[r²SCAN] YZrCu₂Ga₂ intermetallic (P6̄m2, no. 187): electronic density of states near the Fermi level (within about 0.2 eV) = 0.764 states/eV per atom
[GGA-PBEsol] Mn2Fe3Co2Ni3 (Pm), neutral Mn vacancy (next to 2 Co, 1 Fe, 3 Mn and 6 Ni), 30-atom cell, from the pure elements (remark: doubtful): ΔEf = 1.78 eV
[HISS] Y2NiZnO6 (R-3), (11-20) surface, 5.4 Å film: IP = 7.98 eV
[GGA-PBEsol] Al2 As1 B3 P4 (R3m, no. 160) (remark: doubtful: the gap is so narrow that the bands may be inverted): me* = 0.37 m0
[r²SCAN] MgIn₂Se₄ (magnesium indium selenide) (I4̄2m, no. 121), (101) surface, 10.3 Å thick film: EA = 4.61 eV
[r²SCAN] moissanite-6H (SiC), Mo_Si defect (site 3 of 3), substituted fraction x = 1/24: lattice parameter a = 3.095 Å, lattice parameter c = 15.18 Å, average bond length at the dopant site (4 nearest neighbors) = 2.028 Å, atomic volume change ΔΩ/Ω0 = 1.610 %
[r2SCAN+SOC] MgZn₆Te₇ (magnesium zinc telluride) (R3m, no. 160), V_Zn⁰ defect (site 5 of 6), 42-atom simulation cell, with respect to the elemental phases (remark: doubtful: it includes the strain energy of another functional's geometry): ΔEf = 2.47 eV
[r2SCAN+SOC] Ge1 Si3 V1 W1 (P4mm, no. 99), (110) surface, 6.8 Å thick film (remark: doubtful: it includes the strain energy of another functional's geometry): surface energy = 2.15 J/m²
[HSE] Ti4RhPd (P4/mmm), (110) surface, 8.6 Å film: electronic density of states near the Fermi level (within about 0.2 eV) = 0.512 states/eV per atom
[HSE] LaZnAl intermetallic (C2/m, no. 12), (110) surface, 3.9 Å thick film: electronic density of states near the Fermi level (within about 0.2 eV) = 0.892 states/eV per atom
[r²SCAN] La₂Ir₄Sn₃Sb (lanthanum iridium tin antimonide) (P4̄m2, no. 115), V_Sn⁰ defect (4-fold site), supercell size: 30 atoms: electronic density of states near the Fermi level (within about 0.4 eV) = 0.515 states/eV per atom
[SevenNet-l3i5 (machine-learned potential)] MnPd₆In intermetallic (P4/mmm, no. 123), Pb_In defect, substituted fraction x = 1/4: ΔE_sub = 0.82 eV